formula; symmetry; case; theory; remark; result
GaAl2AsSb2; Cm; neutral Sb-on-Al antisite defect (next to 1 As and 3 Sb), 36-atom cell; HLE17; -; "calculated widest gap near the Fermi level 0.472 eV; calculated gap between filled and empty levels 0.084 eV"
Ti3TaC2N2; R-3m; -; r²SCAN; -; density of states within about 0.4 eV of the Fermi level 0.360 states/eV per atom
LaPtAs; P63/mmc; Zn atom occupying an As lattice site, 1 in 12; r²SCAN; -; "lattice constant a 4.392 Å; lattice constant c 16.18 Å; mean distance from the doped site to its 3 nearest neighbours 2.495 Å; change in volume per atom -0.019 %"
NiCu3Al2; P3m1; Si atom occupying an Al lattice site (site 3 of 4), 25% Si; HSE; -; "spin polarisation near the Fermi level -0.96 %; largest spin moment on one atom 1.215 μB"
Mg2YPd4Al; R-3m; -; GGA-PBEsol; -; volume 16.6 Å³/atom
Hf2Zr6ON; Fm-3m; -; MACE-MPA-0 (machine-learned potential); -; bulk modulus 119 GPa
LiNbO3-type ZnTiO3; -; Ca atom occupying a Zn lattice site, 1 in 8; r²SCAN; -; substitution energy -3.36 eV
MoFe2Al; Fm-3m; (110) surface, 6.1 Å film; GGA-PBEsol; not the ground state; "mean distance to the nearest neighbour 2.436 Å; distance between the film's outermost nuclei 4.448 Å; shortest distance between two atoms 2.394 Å"
B2 IrAl; Pm-3m; Co atom occupying an Al lattice site, 1 in 16; HSE; -; "density of states within about 0.4 eV of the Fermi level 0.109 states/eV per atom; spin polarisation near the Fermi level 7.35 %; net spin moment of the cell 2.92 μB; largest spin moment on one atom 2.372 μB"
SnGe2N4; I-42d; neutral N vacancy, 28-atom cell; GGA-PBEsol; doubtful: the moment doesn't fit the electron count, so bands are partly filled on this k-mesh; "net spin moment of the cell 0.731 μB; largest spin moment on one atom 0.057 μB"
Ru2Rh(0001) slab; P-3m1; 12.8 Å film; GGA-PBEsol; -; surface energy 2.29 J/m2
PbB2Se4; I422; (100) surface, 3.7 Å film; TASK; -; ionization potential 5.43 eV
Pb4SSe3; P21/m; neutral Se vacancy (site 3 of 3), 32-atom cell, from the pure elements; PET-MAD-S 1.6 (machine-learned potential); -; formation energy 2.75 eV
CsLaTe2(11-20) slab; R-3m; 11.7 Å film; GGA-PBEsol; -; surface energy 0.45 J/m2
Be2In4SiGeN8; Amm2; -; SevenNet-0 (machine-learned potential); -; "transverse speed of sound in a polycrystal 3.442 km/s; elastic Debye temperature 495.9 K"
PtNiO2; -; (11-20) slab, about 7 Å thick (on the ordered crystal's own axes), with Hg for the outermost Ni; PBEsol+DMFT; -; calculated band gap 0.00 eV
CsCuF3; P4/mbm; (101) surface, 11.7 Å film; r2SCAN+D3(BJ); -; ionization potential 6.09 eV
WFePt2(110) slab; P4/mmm; 3.8 Å film; r2SCAN+rVV10; -; "density of states within about 0.2 eV of the Fermi level 0.693 states/eV per atom; largest spin moment on one atom 3.358 μB"
AlB2-type YB2; -; Ta atom occupying an Y lattice site, 1 in 8; LDA (VWN); -; density of states within about 0.4 eV of the Fermi level 0.285 states/eV per atom
LiLa3Ti4O12; Cm; neutral La vacancy (11-fold site), 40-atom cell, from the pure elements; SevenNet-0 (machine-learned potential); -; formation energy 3.36 eV
Pt5Ni3Ge7Si; Pm; As atom occupying a Ge lattice site (site 7 of 7), 1 in 21; r2SCAN+rVV10; -; substitution energy 0.33 eV
Sr2Ni4SnSb3; P-4m2; neutral Sb vacancy (4-fold site), 30-atom cell, from the pure elements; HSE; doubtful: it includes the strain energy of another functional's geometry; formation energy 2.25 eV
SiC3N4; Pm; -; HSE; -; "density 3.385 g/cm³; mean distance to the nearest neighbour 1.484 Å; lattice constant a 4.118 Å; lattice constant b 2.479 Å; lattice constant c 5.773 Å; β of the conventional cell 90.34 °"
CaMg2InO; P4/mmm; -; DFT-LDA; -; formation energy -1.27 eV/atom